DFT results

When monoclinic CsBiSeS (space group Cm, no. 8) is calculated with WC (remark: doubtful: it includes the strain energy of another functional's geometry), the alloy formation enthalpy from the R3m parent compounds CsBiSe2 and CsBiS2 is 5.149 meV/atom.